Calculated properties

When the (100) surface of LaMg12 (I4/mmm) is calculated with r2SCAN meta-GGA, the γ_surf is 0.84 J m⁻².